DFT results

r2SCAN meta-GGA gives LaTeI (space group #129) (remark: without LO-TO splitting) a highest Γ-point phonon frequency of 145 1/cm.